Relaxed structures from a DFT study of interstitial Zn in YAl3N4 (Cm)

They can include metastable forms and reference structures, such as a clean host or a free molecule. Learned potentials proposed many of the starting structures, and made any amorphous part.

A periodic cell (Al27N36Y9Zn, charge -2), relaxed in DD-RSH-CAM with forces of up to 0.16 eV/Å left:
73
Lattice="0 -9.8123 0 9.1326 0 5.0285 -8.6343 -4.9061 5.0669" pbc="T T T"
N 0.146 -8.133 1.445
N 0.245 -4.885 1.391
N 0.254 -1.557 1.396
N 2.794 -3.227 2.439
Al -1.347 -8.145 2.545
Al 1.658 -7.99 2.511
Al -1.295 -4.886 2.493
Al 1.744 -4.853 2.492
Al -1.281 -1.61 2.495
Al 1.754 -1.621 2.502
N 2.84 -9.732 2.725
N 2.798 -6.458 2.71
Al 4.71 -6.508 2.693
Al 4.692 -3.228 2.701
Al 4.87 -9.771 2.814
N -1.377 -9.804 3.505
N -4.575 -6.725 3.486
N -1.402 -6.488 3.531
N -4.501 -3.378 3.456
N -1.309 -3.234 3.469
N 5.054 -8.118 3.634
Al -5.441 -5.026 3.618
N 5.04 -4.863 3.568
N 5.02 -1.615 3.641
N -4.57 -9.923 3.652
Al -5.478 -11.626 3.875
N 1.038 -11.4 4.244
N 0.951 -8.127 4.245
N 0.993 -4.862 4.234
Al 6.62 -8.147 4.549
Al 6.613 -4.898 4.491
Al 6.619 -1.635 4.519
Al 0.172 -9.78 4.613
Al 0.151 -6.486 4.635
Al 0.212 -3.231 4.617
Y 3.168 -8.13 4.754
Y 3.192 -4.916 4.78
Y 3.208 -11.331 4.892
Y -2.892 -13.06 5.028
Y -8.305 -4.828 5.049
Y -8.264 -11.447 5.087
Y -2.919 -9.78 5.11
Y -8.292 -8.133 5.091
Y -3.031 -6.507 5.074
Zn -5.551 -4.492 5.909
N 3.399 -3.239 6.109
N 3.391 -6.551 6.19
N 3.437 -9.64 6.334
N -2.635 -11.444 6.416
N 6.188 -8.211 6.44
N -2.654 -8.108 6.424
N -2.628 -4.86 6.431
N 6.202 -4.923 6.376
N 6.217 -1.66 6.399
N -0.037 -13.061 6.532
N -0.078 -9.797 6.537
N -0.06 -6.52 6.548
Al 5.236 -6.55 6.794
Al 5.196 -3.291 6.765
Al 5.282 -9.905 6.902
Al -0.912 -11.45 7.175
Al 1.709 -9.84 7.239
Al -0.924 -8.143 7.17
Al 1.744 -6.538 7.192
Al -0.886 -4.876 7.162
Al 1.808 -3.273 7.171
N 1.954 -11.468 8.117
Al 3.697 -8.334 8.106
N 1.928 -4.916 8.086
N 1.887 -8.189 8.166
N -1.121 -11.436 9.074
N -1.126 -8.156 9.08
N -1.162 -4.888 9.063

A periodic cell (Al27N36Y9Zn, charge -3, net moment 1 μB), relaxed in DD-RSH-CAM:
73
Lattice="0 -9.8123 0 9.1326 0 5.0285 -8.6343 -4.9061 5.0669" pbc="T T T"
N -0.339 -4.893 1.248
N -0.326 -8.226 1.257
N -0.282 -1.657 1.317
Al 1.511 -8.213 1.901
Al 1.499 -4.905 1.892
Al 1.544 -1.653 1.915
Zn 3.603 -6.577 2.046
Al -1.548 -11.464 2.62
Al -1.508 -8.216 2.647
Al -1.512 -4.899 2.647
N -1.427 -9.859 3.63
N -1.39 -6.557 3.611
N -1.426 -3.256 3.631
N 1.097 -8.2 3.75
N 1.104 -4.917 3.741
N 5.043 -1.654 3.667
N 5.188 -8.286 3.787
N 5.189 -4.837 3.782
N 1.215 -1.652 3.801
N -4.795 -9.797 3.947
N -4.81 -6.556 3.944
N -4.806 -3.307 3.945
N 7.273 -3.231 4.058
N 7.276 -0.074 4.054
Al 0.311 -9.807 4.327
Al 0.328 -6.558 4.341
Al 0.312 -3.31 4.326
Al -5.711 -8.194 4.382
Al -5.713 -4.92 4.383
N 7.061 -6.559 4.476
Y 3.23 -8.156 4.647
Y 3.23 -4.955 4.64
Al -5.344 -11.46 4.683
Y 3.233 -1.653 4.868
Al 6.562 -1.653 4.891
Y -8.54 -8.175 5.039
Al 6.575 -8.234 5.034
Y -8.541 -4.944 5.044
Al 6.577 -4.883 5.035
Y -2.919 -6.563 5.18
Y -2.871 -13 5.383
Y -2.866 -9.941 5.383
N -6.682 -11.459 6.003
N 3.395 -6.554 6.122
N 3.396 -9.791 6.167
N 0.316 -9.693 6.217
N -6.441 -8.167 6.159
N -6.443 -4.954 6.158
N 0.319 -3.432 6.215
N 3.398 -3.332 6.165
N 0.276 -6.559 6.324
N -2.305 -8.166 6.451
N -2.305 -4.96 6.451
N -1.925 -11.473 6.653
N 5.913 -11.462 6.692
Al -0.139 -11.47 6.829
N 5.923 -8.219 6.814
N 5.922 -4.894 6.814
Al -0.521 -8.168 6.903
Al -0.522 -4.952 6.911
Al 4.947 -6.555 7.145
Al 1.931 -9.77 7.245
Al 4.936 -9.811 7.19
Al 1.935 -3.354 7.245
Al 4.934 -3.301 7.189
Al 1.969 -6.559 7.271
N 1.438 -11.468 7.917
Al -2.952 -8.177 8.132
Al -2.954 -4.944 8.132
Al -2.874 -11.467 8.231
N 1.894 -8.18 8.235
N 1.893 -4.941 8.238
Y 0.527 -11.467 9.984

A periodic cell (Al27N36Y9Zn, charge -4), relaxed in DD-RSH-CAM:
73
Lattice="0 -9.8123 0 9.1326 0 5.0285 -8.6343 -4.9061 5.0669" pbc="T T T"
Y 0.135 -0.117 0.075
N -0.194 -8.212 1.27
N 0.003 -1.791 1.443
N -0.158 -4.842 1.498
Al 1.523 -8.323 2.063
Al 1.591 -4.54 2.25
Al 1.673 -1.641 2.286
Al -1.493 -8.227 2.562
Al -1.436 -1.72 2.612
Al -1.507 -4.929 2.659
Al 4.763 -3.265 2.745
N 2.861 -3.096 2.733
N -4.552 -9.967 3.556
N -1.417 -9.845 3.567
N 5.163 -8.15 3.621
N -1.404 -6.622 3.588
N 5.05 -1.621 3.637
N 5.122 -4.862 3.695
N -1.489 -3.287 3.699
N -4.723 -3.511 3.754
N 1.094 -8.263 3.948
N -4.757 -6.73 3.909
Al -5.485 -11.543 4.061
N 1.012 -11.403 4.099
Al -5.607 -8.544 4.117
N 0.993 -4.897 4.085
Al -5.669 -5.061 4.365
Al 0.258 -6.589 4.486
Al 0.196 -9.818 4.576
Al 0.185 -3.265 4.622
Y 3.239 -8.173 4.69
Al 6.692 -8.081 4.725
Y 3.163 -4.955 4.689
Al 6.638 -4.921 4.706
Al 6.561 -1.802 4.668
Y 3.151 -1.762 4.787
Y -8.356 -8.271 5.068
Y -8.216 -11.338 5.206
Y -2.979 -9.934 5.186
Y -2.9 -6.57 5.169
Y -3.063 -13.05 5.314
N -6.395 -9.491 5.538
N 3.383 -9.818 6.04
N 3.352 -6.585 6.14
N 3.384 -3.382 6.159
N -6.31 -5.041 6.288
N -2.356 -4.924 6.427
N -2.181 -11.465 6.468
Zn -5.539 -11.347 6.509
N 0.135 -9.792 6.519
N -2.587 -8.225 6.458
N 6.021 -8.203 6.522
N 0.109 -6.628 6.473
N 6.073 -1.757 6.509
N 6.025 -5.013 6.591
N 0.219 -3.326 6.564
Al 5.079 -9.889 6.857
Al 5.032 -3.435 7.02
Al 4.978 -6.617 7.062
Al -0.608 -4.953 7.084
Al -0.558 -11.47 7.241
Al 1.92 -9.845 7.222
Al -0.821 -8.235 7.174
Al 1.893 -6.633 7.285
Al 1.962 -3.377 7.351
Al -3.401 -11.372 7.832
Al -3.007 -4.913 8.099
N 1.982 -11.5 8.18
N 1.977 -8.246 8.172
N 1.907 -5.031 8.32
N -1.316 -4.96 9.033
N -1.116 -11.416 9.133
N -1.179 -8.212 9.075
